Crystal & System & Method & Remark & Result \\
\hline
gaseous WBr⁻ & anion of: tungsten monobromide & ωB97M-V//ωB97X-D3(BJ) & a ground state's spin is unsure & ground-state spin multiplicity (2S + 1) 5 \\
H transfer from adsorbed cyclo[CCHCH$_{2}$CH$_{2}$CHCHCHCH] to the Si-terminated IrSi(011) surface (indexed with b < a < c) to form adsorbed cyclo[CCHCH$_{2}$CHCHCHCHCH] & - & RPBE//rev-vdW-DF2 & not checked against measurements & energy change of the surface reaction, each species adsorbed on its own 0.32 eV \\
gaseous PH2F⁺ & doublet, cation of: fluorophosphine & ωB97X-D3(BJ) & - & Hirshfeld charge on P 0.74 e; Hirshfeld charge q(H) per atom 0.12 e; Hirshfeld charge on F 0.01 e; spin population (Hirshfeld) of the phosphorus atom 0.78; unpaired spin population on each hydrogen from Hirshfeld analysis 0.06; spin population (Hirshfeld) of the fluorine atom 0.11 \\
SiC (polytype 3C, space group F-43m, dopant Sb, C-site dopant occupancy 6.25%, concentration 3.0×10²¹ cm⁻³) & periodic neutral impurities, r2SCAN lattice of the undoped host, spin-orbit coupling neglected & HSE06 on r²SCAN geometries & not checked against measurements & impurity scattering potential for electrons (rms matrix element times cell volume) at q = 1.44 Å⁻¹ and 0.00 eV from the conduction band edge 140 eV Å³ \\